hybrid DFT (HSE06) gives a (11-20)-oriented surface of BaLa3 in #166 (slab thickness = 11.2 Å) a density of electronic states g(E) within roughly 0.2 eV on either side of the Fermi level of 1.338 states/eV per atom. DFT-PBEsol gives Mo replacing Zr (site 1 of 2) in ScHfZr6 in #187 (substituted fraction x = 1/18) (remark: doubtful) a substitutional energy of 1.05 eV. PET-OMat-S (machine-learned potential) gives Cd replacing In in Pd9In2Sb in #123 (substituted fraction x = 1/8) a substitutional energy of 0.76 eV. PET-OMAD-S (machine-learned potential) predicts that TiTa4Mo5 in #123 has a bulk modulus of 202 GPa. DFT (r2SCAN) gives a (110)-oriented surface of Mn2Fe3Pd3Ni2 in #99 (slab thickness = 3.8 Å) (remark: not the ground state) an electron work function of 4.51 eV. vdW-DF2 predicts that Mg4La4N4S3O in #8 has an effective mass of electrons of 0.45 m0. PBEsol+DMFT gives O substituting for B in tetragonal Fe2B in I4/mcm (12.5% O) a maximum dynamically screened moment of a d shell in the paramagnetic state of 1.716 μB and a largest instantaneous d-shell magnetic moment of 2.337 μB. hybrid DFT (HSE06) gives Be3Zn2CdSe3Te3 in #157 a calculated band gap of 2.38 eV. DFT (LDA) gives Ga replacing Ti in ordered inverse spinel Zn2TiO4 (substituted fraction x = 1/4) (remark: doubtful) a total spin magnetic moment of the cell of 0.106 μB and a largest on-site spin moment of 0.022 μB. DFT (LDA) gives a neutral W monovacancy in V3WAl2C2 in #156 (cell size N_atoms = 32) a density of electronic states g(E) within roughly 0.4 eV on either side of the Fermi level of 0.531 states/eV per atom. DFT (r2SCAN) predicts that Sn replacing P (4-fold site) in MgP2 in #64 (substituted fraction x = 1/24) has an a of 7.467 Å, a lattice parameter b of 8.410 Å, a lattice constant c of 11.00 Å, an average distance from the dopant site to its 2 nearest neighbors of 2.514 Å and a change in cell volume per atom of 2.230 %. DFT-PBEsol gives a (101)-oriented surface of MnAl in #123 (slab thickness = 8.5 Å) a calculated band gap of 0.00 eV. r2SCAN+D3(BJ) predicts that S replacing Cl (site 2 of 2) in Ti2HgCl4 in #2 (substituted fraction x = 1/16) (remark: doubtful: the cell isn't fully relaxed) has a substitutional energy of 0.20 eV. MACE-MPA-0 (machine-learned potential) predicts that Sb replacing Pd in atokite (Pd3Sn) (substituted fraction x = 1/24) has a substitutional energy of 0.87 eV. r2SCAN+rVV10 predicts that Ni replacing Si (next to 3 Co, 3 Mo, 1 Ru and 3 Si) in Mo3RuCo2Si3 in #156 (substituted fraction x = 1/12) has a substitutional energy of 2.06 eV. hybrid DFT (HSE06) predicts that a neutral W monovacancy (next to 3 Ag and 9 Al) in W2AgCuAl8 in #149 (cell size N_atoms = 36) has a density of electronic states g(E) within roughly 0.4 eV on either side of the Fermi level of 0.337 states/eV per atom.